Computed values

crystal; space group; system; functional; remark; result
amorphous In-Ga oxide (In:Ga = 3:1); -; O atom (bonded to 3 In and 1 Ga at 1.83 to 2.30 Å), defect-free, quenched sample 6; LAK on r²SCAN geometries; "such values missed their lab check; a learned potential made the glass"; ¹⁷O NMR quadrupolar coupling parameter C_Q -2.50 MHz
α-cristobalite SiO2(101) with 4.9 single silanols per nm²; -; band of the O-H stretch of hydrogen-bonded OH bonded to Hf and Si (one mode per cell) at the reacting site before the step O-HfI3* + NH3 → O-HfI2(NH2)* + HI (earlier: HfI4 binds at O-H and loses I as HI), 1.6 nm² cell; DFT (PBEsol); such values missed their lab check in r2SCAN+rVV10; harmonic vibrational wavenumber ν̃ 3184 cm-1
c-BN; -; C incorporated on the N sublattice neighboring Si incorporated on the B sublattice, charge 0, atom: Si with 1 C at 1.69 Å and 3 N at 1.70 Å, part of the defect; HSE06 ΔSCF on r²SCAN geometries; "such values missed their lab check; the frozen core may make Si's shifts 10 to 20% too large"; Si 2p core-level binding energy shift relative to substitutional Si on the B site in charge state +1 -1.85 eV
aminated monoclinic HfO2(001), with 3.8 bridging NH2 and 3.8 bridging OH per nm²; -; "C atom (in C4F5; bonded to 2 F and C; C-F 1.32 to 1.33 Å, C-C 1.34 Å) of reacted hexafluorobutadiene (split into C4F5 (on O) and F (on Hf)), coverage 0.95 per nm²"; PBEsol ΔSCF on r²SCAN+rVV10 geometries; "not checked against measurements; the surface is metastable, as it has a lower form; other products may be lower"; BE(C 1s) − BE(C 1s, C bonded to 2 F and C in C₄F₆ gas) -2.85 eV
monoclinic ZrO2; P21/c; Cu on Zr's site, net spin 1 μB at charge -2 and 0 μB at charge -3; HISS; "the host also self-traps holes; such values missed their lab check"; "vertical optical emission energy, defect to valence band, charge -3 before capture 3.57 eV; vertical hole photoionization energy of the defect in charge state -2 5.96 eV"
ZnGaInO₄; P2/m; Re incorporated on the Ga sublattice, Ga and Zn ordered in rows, charge +1, spin 3/2, about C1 symmetry, nucleus: Ga with 4 O at 1.88 to 1.92 Å, 3.18 Å from the atom with the most spin; HSE06 hybrid DFT; the isotropic part lacks core polarization; "⁶⁹Ga A-tensor eigenvalue of least magnitude 47.8 MHz; ⁶⁹Ga A-tensor eigenvalue of intermediate magnitude 48.0 MHz; ⁶⁹Ga principal hyperfine coupling constant (largest in magnitude) 52.9 MHz"
zircon-type HfSiO₄; -; F incorporated on the O sublattice neighboring Y incorporated on the Hf sublattice, charge -1, spin 1/2, about Cs symmetry, nucleus: Si with 4 O at 1.64 to 1.68 Å, 2.89 Å from the atom with the most spin; HSE06 hybrid DFT; this charge is never the stable one; "atomic spin population (Voronoi partitioning) 0.116 electrons; net s-electron spin within the atom's projector augmented-wave sphere 0.003 electrons; N_p↑ − N_p↓ in the atom's PAW sphere 0.016 electrons; atomic d spin population ρ_d (PAW sphere) 0.015 electrons"
HBr on Si(111) terminated by one OH group per surface Si atom; -; coverage 0.87 per nm², reacted: split into Br (unbound) and H (on O), 1 Br-H bond opened; rev-vdW-DF2//r²SCAN+rVV10; "not checked against measurements; an idealized termination; other products may be lower"; E_ads for reactive adsorption from the gas phase (negative if exothermic) -0.61 eV
H-terminated Ge(111) (one H per surface Ge atom); -; ordered monolayer of the alkyne C10H18 (Ge-H* + R-C≡CH → Ge-CH=CHR*, R = octyl), 4.81 molecules/nm², 2 per cell; BEEF-vdW on rev-vdW-DF2 geometries; "this kind of calculation missed its lab check; such changes were mostly too negative"; work function change upon coating (vacuum level shift, no band bending) -1.07 eV
Si2N2O; Cmc21; P on Si's site next to P on Si's site, in its lowest form at each charge; HSE06 hybrid DFT; "the pair may not be bound; not checked against measurements"; "lowest eigenvalue of the elastic dipole tensor in charge state +2, with the Fermi level at the VBM (positive for lattice expansion) -16.8 eV; intermediate principal double-force moment of the defect (elastic dipole, positive = expansive), charge +2, Fermi level at the top of the valence band -14.2 eV; elastic dipole tensor, max. principal value (q = +2, E_F at VBM, > 0 for expansion) -10.6 eV"
RhCl(CO)₂* ⟶ Rh(CO)₂* + Cl* on a 12.6 nm⁻² H-precovered, Si-terminated RhSi(011) surface (MnP type, b < a < c); -; in-plane cell area 1.58 nm²; optB88-vdW//rev-vdW-DF2; "the same calculation in rev-vdW-DF2 missed its lab check on clean surfaces' barriers; the layer rearranges into a higher form than its reference, and a lower one may exist; it may split as it lands"; energy barrier for the surface reaction from the adsorbed initial state 0.34 eV
(0001)-oriented α-Al₂O₃ with a hydroxylated surface (15.3 bridging OH sites/nm²); -; "band of the Al-O stretch of OH bonded to two Al (mixed with the bend of OH bonded to two Al; 3 modes per cell) at the reacting site after the step O-H* + O-MoF5* → (O)2MoF4* + HF (earlier: MoF6 binds at O-H and loses F as HF), in-plane cell area of 1.4 nm²"; DFT (PBEsol); "not checked against measurements; the product may have lower forms; less sure, as it couples to atoms that were held; rough, from few k-points"; per-cell infrared absorption intensity summed over x and y in the surface plane 330 km/mol